Simulation summary

Formula & Space group & Case & Method & Remark & Result & experiment \\
\hline
CaP$_{4}$Ru$_{6}$(0001) surface & P$\bar{6}$m2 & - & r²SCAN & on the CaRu3P side of (0001), next to Ca and Ru & r2SCAN dissociative adsorption energy of N$_{2}$ (adjacent fragments) -1.66 eV & - \\
Ge$_{3}$O$_{2}$Sr$_{7}$ & Cmmm & - & r²SCAN & - & heat of formation -1.32 eV per atom & - \\
Ga2GeS & I-42d & - & HSE06 with spin-orbit coupling where it matters, at 300 K & - & valence-band DOS effective mass m$_{d}$* from HSE06 1.52 mₑ & - \\
kesterite Ag$_{2}$GeS$_{4}$Zn & - & - & r2SCAN+rVV10 & - & theoretical density 4.73 g cm⁻³; energy above the lowest-energy combination of other phases -10 meV atom⁻¹; atomisation energy per atom 3.52 eV per atom & Ag2GeS4Zn (tetragonal): density = 4.6799 g/cm³ (calculated from X-ray cell) \\
Ce$_{2}$Mg$_{6}$Si$_{3}$ & P$\bar{6}$2m & - & r²SCAN & the magnetic order is undecided & magnetic moment per atom 0.00 μB/atom & - \\
CrNi$_{16}$O$_{48}$Sr$_{15}$ & P1 & - & r2SCAN+U & - & theoretical density 5.30 g cm⁻³; energy above the lowest-energy combination of other phases 69 meV atom⁻¹ & - \\
Ba$_{2}$In$_{5}$P$_{5}$(103) surface & Pnma & - & r2SCAN+rVV10 & - & surface energy σ 0.80 J/m^2 & - \\
Mn$_{5}$Si & C2/m & - & r²SCAN & - & K$_{0}$ 114 GPa & - \\
Ca2PdIn3 & Cm & (20-1) surface & r²SCAN & - & surface energy σ 0.63 J/m^2 & - \\
Ca$_{3}$Co$_{2}$O$_{12}$V$_{3}$ & C2/c & - & r2SCAN+U & - & cell volume per atom 12.0 Å³ per atom & - \\
Zr2Be2Zn & Cmmm & - & r²SCAN & - & heat of formation -0.26 eV per atom & - \\
AlDyFe$_{2}$(10$\bar{1}$0) surface & P$\bar{3}$m1 & - & r²SCAN & - & vacuum work function 3.37 eV & - \\